First-principles data

compound  symmetry  case  functional  remark  nonradiative hole capture barrier in the Marcus approximation, charge state -1 before capture [eV]
monoclinic HfO2  No. 14  carbon-for-oxygen substitution (CO), O site with Hf coordination number 4 and average bond distance 2.20 Å, supercell moment 0 μB for charge 0, 1 μB for charge -1  HISS  one charge is never the lowest (negative U); a lower electronic state was found; other motions may carry the capture; the carrier changes its orbital on the way; one vibration describes it poorly; the host also self-traps holes; from an extrapolated curve; such barriers missed their lab check, and real ones can be far lower  0.02